DFT results

At the r²SCAN level, Al substituting for Cu in delafossite LaCuO2 (R-3m) (1 in 8) shows an avg. dopant–NN distance (2 neighbors) of 1.739 Å and an atomic volume change ΔΩ/Ω0 of -0.957 %. According to r²SCAN, a Si_O center in cubic BZO (16.7% Si substitution) has an avg. dopant–NN distance (2 neighbors) of 2.696 Å and an atomic volume change ΔΩ/Ω0 of 13.78 %. According to r²SCAN, an Al_Hg center (site 1 of 3) in wattersite (CrHg5O6) (1 out of 10) has an avg. dopant–NN distance (2 neighbors) of 1.883 Å and an atomic volume change ΔΩ/Ω0 of -2.996 %. According to rVV10, a Sb_Hg center in mercury(II) cyanamide (P21/c, #14) (1 out of 8) (remark: doubtful: a label or description may not fit the structure that was computed) has an avg. dopant–NN distance (2 neighbors) of 2.243 Å.